According to PBEsol, CuInMn2 (F-43m) has a formation energy of 0.18 eV/atom.